Calculated properties

With PBEsol ΔSCF on r2SCAN+rVV10 geometries, we obtain for a C atom (bonded to O and 2 C, and to As of the surface) of intact adsorbed hexafluoroacetylacetone (enol) on clean GaAs(110) (areal coverage of 0.74 per square nanometer) (remark: not checked against measurements) a C 1s core-level shift vs. gas-phase hexafluoroacetylacetone (reference C bonded to O and 2 C, 1.31, 1.36 and 1.52 Å from its non-H neighbours) of -2.75 eV.
Calculations on a C atom (bonded to 3 H and C; one of 4 alike) of intact adsorbed SiH3(NiPr2) on bare W(110) (coverage 0.88 per nm²) with PBEsol ΔSCF on r2SCAN+rVV10 geometries (remark: not checked against measurements; partly dissociated, with a bond stretched by over 18%; at best metastable, as a reacted form is lower; the hole is probably overscreened in this small cell) yield a C 1s CLS (reference: C bonded to 3 H and C in SiH3(NiPr2) gas, adsorbate-free surface WF added) of -0.40 eV.
Calculations on a C atom (bonded to H and 2 C; one of 2 alike) of intact adsorbed (1,5-cyclooctadiene)(ethylcyclopentadienyl)iridium on clean Ir(111) (areal coverage of 0.63 per square nanometer) with RPBE ΔSCF on r2SCAN+rVV10 geometries (remark: not checked against measurements; partly dissociated, with a bond stretched by over 18%; a charge-transfer final state, so the main line may lie higher) yield a core-level C 1s binding-energy shift (relative to C bonded to H, 2 C and Ir in gaseous Ir(EtCp)(cod), a mean over 2 such atoms, after adding the adsorbate-free surface's work function) of -1.07 eV.
With PBEsol ΔSCF on r2SCAN+rVV10 geometries, we obtain for a C atom (in C9H23HfN3; bonded to 3 H and N; C-N 1.45 Å; one of 2 alike) of the adsorbed product of the step O-Hf(NEtMe)3* + H → O-Hf(NEtMe)2(NMeCHMe)* + H2 (earlier: Hf(NEtMe)4 binds at O-H and loses NEtMe as HNEtMe) on α-cristobalite SiO2(101) slab with single (Q3) silanols at a coverage of 4.9 nm⁻² (areal coverage of 0.61 per square nanometer) (remark: not checked against measurements; the product may have lower forms) a C 1s core-level shift (CLS) vs. C bonded to 3 H and N in gas-phase TEMAH, averaged over 4 such atoms of -0.19 eV.